Computed values

## Al16Fe3Y4 in P4/mmm, neutral Va_Fe, Fe-rich
DFT (r2SCAN) results
formation enthalpy: 0.29 eV

## Pb7Cu8Ho8Ba in Fmm2, spin polarisation off
DFT (r2SCAN) results
heat of formation: -0.28 eV atom⁻¹

## BaCaBi3 in Pnna, (110) surface
DFT (r2SCAN) results
remark: on (110), N next to Ba and Ca, H to Ba and Bi
DFT-r2SCAN reaction barrier for NH3 dissociation from the adsorbed molecular precursor: 1.24 eV
dissociative adsorption barrier of gas-phase NH3 (r2SCAN): 0.39 eV
r²SCAN transition state energy for dissociative chemisorption of NH3: 0.389 eV

## NiLa4Si5O18 in Pm
DFT (r2SCAN) results
ρ: 4.28 g/cm3
E_compound − E_competing phases: 120 meV/atom
cohesion energy: 6.43 eV atom⁻¹

## Fe3Zr in P3m1
DFT (r2SCAN) results
modulus of elasticity in shear: 82 GPa
Young's modulus (Y): 207 GPa

## TaW2 in Fmmm, (111) surface
DFT (r2SCAN) results
surface energy γ: 3.57 J/m2

## Al2Rb2Sb3 in C2/m
r2SCAN+rVV10 results
ρ: 4.13 g/cm3
E_compound − E_competing phases: 56 meV/atom
cohesion energy: 2.91 eV atom⁻¹
electronic density of states at the Fermi level N(E_F): 0.21 per eV per atom

## Mo6SnS8(10-11) surface in R-3
DFT (r2SCAN) results
r2SCAN molecular adsorption energy of CO2: -0.36 eV

## Ca3PdN in Pm-3m
DFT (r2SCAN) results
ρ: 3.67 g/cm3
E_compound − E_competing phases: 58 meV/atom
cohesion energy: 3.78 eV atom⁻¹
electronic density of states at the Fermi level N(E_F): 0.47 per eV per atom

## PtCdSi in Pnma, neutral Pt vacancy, Pt-rich
DFT (r2SCAN) results
formation enthalpy: 2.43 eV

## KAg7Ga8Te8S8 in P1
HSEsol results
calculated E_g (with SOC): 1.57 eV
ρ: 5.35 g/cm3
E_compound − E_competing phases: 66 meV/atom

## Sn3CuK(103) surface in I4mm
DFT (r2SCAN) results
remark: on the first side of (103), C next to Cu and K, H to Cu and Sn
adsorption energy ΔE_ads of CH4 dissociated into neighboring fragments, calculated with r2SCAN: 1.00 eV